DFT results

crystal; space group; functional; remark; result
BaSrZn2O2Te2; P3m1, trigonal; r2SCAN; signs depend on the cell's orientation; "33 component of the linear electro-optic tensor r -3.13 pm/V; 51 component of the linear electro-optic tensor r -0.79 pm/V; 22 component of the linear electro-optic tensor r 0.49 pm/V; 13 component of the linear electro-optic tensor r -0.44 pm/V"
La4Cu4O4SeS3; P4mm, tetragonal; r2SCAN; signs depend on the cell's orientation; "33 component of the linear electro-optic tensor r 0.40 pm/V; 51 component of the linear electro-optic tensor r 0.35 pm/V; 13 component of the linear electro-optic tensor r 0.00 pm/V"
Cu2MgSiTe3S; Cm, monoclinic; r2SCAN and r2SCAN+rVV10; signs depend on the cell's orientation; "42 component of the linear electro-optic tensor r -4.15 pm/V; 23 component of the linear electro-optic tensor r -3.67 pm/V; 51 component of the linear electro-optic tensor r 2.08 pm/V; 13 component of the linear electro-optic tensor r 1.91 pm/V; 33 component of the linear electro-optic tensor r -1.65 pm/V; 53 component of the linear electro-optic tensor r 1.22 pm/V"
defect chalcopyrite zinc aluminum telluride; -; r2SCAN and r2SCAN+rVV10; signs depend on the cell's orientation; "41 component of the linear electro-optic tensor r -3.17 pm/V; 63 component of the linear electro-optic tensor r -3.05 pm/V; 51 component of the linear electro-optic tensor r 0.43 pm/V; 13 component of the linear electro-optic tensor r 0.34 pm/V"